Computed values

rutile VO₂ / DFT (PBE) / density of states within about 0.2 eV of the Fermi energy 0.512 states/eV per atom / electron spin polarization in an energy window around E_F 96.57 % / highest spin magnetic moment among all atomic sites 0.839 μB
Co2NiSi6 (Immm) / DFT (PBE) / density of states within about 0.2 eV of the Fermi energy 0.208 states/eV per atom
D019 Mg₃Sn(0001) slab, 10.3 Å thick / DFT-LDA / density of states within about 0.2 eV of the Fermi energy 0.360 states/eV per atom
orthorhombic IrPtGeSi (No. 31) / optB86b-vdW / density of states within about 0.2 eV of the Fermi energy 0.145 states/eV per atom
cubic W(111) slab (No. 229), 10.9 Å thick / DFT (PBE) / density of states within about 0.2 eV of the Fermi energy 0.468 states/eV per atom
orthorhombic NbW₂Mo₂(010) slab (No. 42), 4.5 Å thick / AM05 / density of states within about 0.2 eV of the Fermi energy 0.907 states/eV per atom
trigonal Zr₃C₂N(10-10) slab (No. 162), 4.9 Å thick / r2SCAN meta-GGA / density of states within about 0.2 eV of the Fermi energy 0.504 states/eV per atom
hexagonal CaGa₂(10-10) slab (No. 194), 7.7 Å thick / DFT-LDA (remark: doubtful) / density of states within about 0.2 eV of the Fermi energy 0.761 states/eV per atom
hexagonal WTiSi₂(010) slab (No. 187), 8.9 Å thick / DFT (PBE) / density of states within about 0.2 eV of the Fermi energy 0.787 states/eV per atom
hexagonal Ru₃Ga(0001) slab (No. 194), 6.5 Å thick / LDA (VWN) / density of states within about 0.2 eV of the Fermi energy 1.267 states/eV per atom
hcp In(0001) slab (No. 194), 13.2 Å thick / DFT (PBEsol) / density of states within about 0.2 eV of the Fermi energy 0.492 states/eV per atom
rhombohedral Au₂In₃Sn(10-11) slab (No. 166), 12.0 Å thick / DFT (PBEsol) / density of states within about 0.2 eV of the Fermi energy 0.388 states/eV per atom
fcc Ir (Fm-3m), (001) surface, 15.3 Å film / DFT (PBEsol) / density of states within about 0.2 eV of the Fermi energy 1.054 states/eV per atom
orthorhombic Al₂Cu(110) slab (No. 47), 4.3 Å thick / DFT (PBEsol) / density of states within about 0.2 eV of the Fermi energy 0.494 states/eV per atom
tetragonal LaNi₂As₂(100) slab (No. 129), 8.5 Å thick / DFT (PBE) / density of states within about 0.2 eV of the Fermi energy 0.707 states/eV per atom
Fe2CoAl (P4/mmm), (110) surface, 5.8 Å film / DFT (PBEsol) / density of states within about 0.2 eV of the Fermi energy 1.095 states/eV per atom / electron spin polarization in an energy window around E_F -52.12 % / highest spin magnetic moment among all atomic sites 2.453 μB